{"compound": "MgZnSe2", "space_group": "#115", "system": "Sb-for-Se substitution, an ordered alloy", "method": "HSE", "Sb–Zn nearest-neighbour bond length for charge 0 [Å]": 2.56, "displacement of Sb from the lattice site in charge state 0 [Å]": 0.11}